First-principles data

## FeAl₃Si₂ [I4cm, tetragonal]
DFT-r2SCAN results
colour parameter L*: 79
CIE a*: 4
CIE b*: 0.00
CIELAB chroma C*: 4

## CaIrZnIn [C2/m, monoclinic]
DFT-r2SCAN results
colour parameter L*: 80
CIE a*: -3
CIE b*: 5
CIELAB chroma C*: 5

## Ti₂WAl [Fm3̄m, cubic]
DFT-r2SCAN results
colour parameter L*: 79
CIE a*: 2
CIE b*: 2
CIELAB chroma C*: 3

## LaPtAl₅ [P4/mmm, tetragonal]
DFT-r2SCAN results
colour parameter L*: 77
CIE a*: 0.00
CIE b*: -2
CIELAB chroma C*: 2

## CaNi₂Si [P6₃/mmc, hexagonal]
DFT-r2SCAN results
colour parameter L*: 73
CIE a*: 6
CIE b*: -4
CIELAB chroma C*: 7

## TiTaMn₂ [P4/mmm, tetragonal]
DFT-r2SCAN results
colour parameter L*: 79
CIE a*: -1
CIE b*: -3
CIELAB chroma C*: 3

## Ba₂Pd₅Au₁₂ [R3̄m, rhombohedral]
DFT-r2SCAN results
colour parameter L*: 77
CIE a*: 0.00
CIE b*: 2
CIELAB chroma C*: 2

## Mg₂PdSn [Pmmn, orthorhombic]
DFT-r2SCAN results
colour parameter L*: 86
CIE a*: -1
CIE b*: 3
CIELAB chroma C*: 3